Task: estimate the r2SCAN result for ThRhIn intermetallic in P6̄2m, #189.
Answer: compression modulus 120 GPa

Q: What does r2SCAN+rVV10 give for Ba₃IrIn intermetallic in P2₁/c, #14?
A: The compression modulus is 20 GPa.